First-principles data

HSE06 on r²SCAN geometries run on non-crystalline InGaZnO4 formed by cooling at 270 kelvin per picosecond, O atom (bonded to 2 In and 1 Ga at 1.82 to 2.20 Å), defect-free, quenched sample 4 (remark: such values missed their lab check; a learned potential made the glass; the sign means little, as η is near 1) finished: ¹⁷O quadrupolar coupling constant C_Q = 5.26 MHz